Computed values

| Formula | Case | Method | Remark | Wiberg bond index of the In–O bond to the leaving group |
|---|---|---|---|---|
| first intermediate in the aqueous cleavage of the In-O bond of [In(OH)3-OSi(OH)3]⁻ (a cluster model of a silicate of In) by HF2⁻ | 3 further explicit waters, etchant at 1 mol/L, a path on which the metal first binds the new group; at this point: with the bond whole and a new group other than water on the metal | ωB97M-V/SMD//B3LYP-D4 | continuum solvation is poor at so high a charge | 0.38 |